DFT results

[transition-state theory on r2SCAN+rVV10] amorphous Si₃N₄ with 4.3 NH₂ and 4.3 NH per 100 Å² of surface, MoCl5 adsorbed on a full inhibitor layer of butyltrihydroxysilane (bound by Si(nBu)(OH)3 + NH2* → SiC4H11O3* + NH3; 3.4 per nm²), A = 1.16 nm², P = 10 Pa (remark: not checked against measurements; its electronic state is in doubt; one patch of a glass that a learned potential made; the slab has a lower form; with estimated vibrations): log10 θeq of the intact molecule at 400 °C, neglecting reactions = -9.2